First-principles data

Q: What does DFT-PBEsol give for a free-standing (111) slab, 0.41 nm thick, of cubic CoAl intermetallic (Pm3̄m, No. 221) (5-atomic-layer slab, Al termination on both surfaces, 300 K, current ∥ [12̄1]) (remark: not checked against measurements)?
A: The ballistic conductance per width (Fermi level shifted by -0.2 eV) is 4.99 G₀/nm, the ballistic conductance per width (Fermi level shifted by -0.1 eV) is 5.53 G₀/nm, the ballistic conductance per width (Fermi level shifted by +0.1 eV) is 3.24 G₀/nm and the ballistic conductance per width (Fermi level shifted by +0.2 eV) is 3.76 G₀/nm.

Task: estimate the DFT-r2SCAN result for a free-standing (110) slab, 0.81 nm thick, of cubic NiAl intermetallic (Pm3̄m, No. 221) (4 ML, T = 300 K, I ∥ [11̄0]) (remark: not checked against measurements).
Answer: ballistic conductance per width (Fermi level shifted by -0.2 eV) 8.92 G₀/nm, ballistic conductance per width (Fermi level shifted by -0.1 eV) 9.85 G₀/nm, ballistic conductance per width (Fermi level shifted by +0.1 eV) 11.6 G₀/nm and ballistic conductance per width (Fermi level shifted by +0.2 eV) 11.8 G₀/nm

Q: What does DFT-r2SCAN give for a free-standing 4.95 nm thick (111) film of Cu (Fm-3m) (24 atomic layers, 300 K, current along [1-21]) (remark: not checked against measurements)?
A: The ballistic conductance per width (Fermi level shifted by -0.2 eV) is 68.1 G₀/nm, the ballistic conductance per width (Fermi level shifted by -0.1 eV) is 68.2 G₀/nm, the ballistic conductance per width (Fermi level shifted by +0.1 eV) is 69.1 G₀/nm and the ballistic conductance per width (Fermi level shifted by +0.2 eV) is 69.0 G₀/nm.

Q: What does RPBE on rescaled r2SCAN geometries give for a free-standing (111) slab, 0.89 nm thick, of cubic Ir (Fm3̄m, No. 225) (4 ML, T = 300 K, I ∥ [101̄]) (remark: not checked against measurements)?
A: The ballistic conductance per width (Fermi level shifted by -0.2 eV) is 20.8 G₀/nm, the ballistic conductance per width (Fermi level shifted by -0.1 eV) is 20.1 G₀/nm, the ballistic conductance per width (Fermi level shifted by +0.1 eV) is 18.8 G₀/nm and the ballistic conductance per width (Fermi level shifted by +0.2 eV) is 19.2 G₀/nm.

Task: estimate the PBEsol on rescaled r2SCAN geometries result for a free-standing 0.68 nm thick (110) film of MoSi2 (I4/mmm) (3 atomic layers, with 5.6 N atoms/nm² adsorbed in an ordered layer on the top face, 300 K, current along [1-10]) (remark: not checked against measurements).
Answer: ballistic conductance per width (Fermi level shifted by -0.2 eV) 4.28 G₀/nm, ballistic conductance per width (Fermi level shifted by -0.1 eV) 3.78 G₀/nm, ballistic conductance per width (Fermi level shifted by +0.1 eV) 2.98 G₀/nm and ballistic conductance per width (Fermi level shifted by +0.2 eV) 2.53 G₀/nm

Task: estimate the RPBE on rescaled r2SCAN geometries result for a free-standing (100) slab, 1.24 nm thick, of cubic cobalt silicide CoSi₂ (Fm3̄m, No. 225) (9-atomic-layer slab, Si termination on both surfaces, 300 K, current ∥ [011]) (remark: not checked against measurements).
Answer: ballistic conductance per width (Fermi level shifted by -0.2 eV) 13.8 G₀/nm, ballistic conductance per width (Fermi level shifted by -0.1 eV) 14.3 G₀/nm, ballistic conductance per width (Fermi level shifted by +0.1 eV) 12.8 G₀/nm and ballistic conductance per width (Fermi level shifted by +0.2 eV) 11.2 G₀/nm

Q: What does RPBE on rescaled PBEsol geometries give for a free-standing (0001) slab, 0.79 nm thick, of hexagonal Co (P6₃/mmc, No. 194) (4 ML, T = 300 K, I ∥ [112̄0]) (remark: not checked against measurements; a lower magnetic state may have been missed)?
A: The ballistic conductance per width is 11.6 G₀/nm, the ballistic conductance per cross-sectional area is 1.11 ×10¹⁵ S/m², the ratio to the bulk's ballistic conductance per area is 1.04, the ratio to the bulk's conductivity (at the same constant relaxation time) is 1.27 and the share of the ballistic conductance in the majority spin channel is 48 %.

Q: What does RPBE on rescaled r2SCAN geometries give for a free-standing (110) slab, 2.96 nm thick, of cubic Al (Fm3̄m, No. 225) (21 ML, T = 300 K, I ∥ [11̄0]) (remark: not checked against measurements)?
A: The ballistic conductance per width is 49.6 G₀/nm, the ballistic conductance per cross-sectional area is 1.27 ×10¹⁵ S/m², the ratio to the bulk's ballistic conductance per area is 0.883 and the ratio to the bulk's conductivity (at the same constant relaxation time) is 0.767.